{"compound": "In₂WO₆", "space_group": "#58", "method": "r2SCAN shifted to the HSE06 gap", "refractive index along the a axis at 589 nm": 2.09, "refractive index along the b axis at 589 nm": 2.31, "index of refraction along c at a wavelength of 589 nm": 2.17}
{"compound": "Cs₂OsO₂Cl₄", "space_group": "#139", "method": "r2SCAN+rVV10 shifted to the HSE06 gap", "ordinary index n_o at 589 nm (E ⊥ c)": 1.83, "index of refraction along c at a wavelength of 589 nm": 2.06}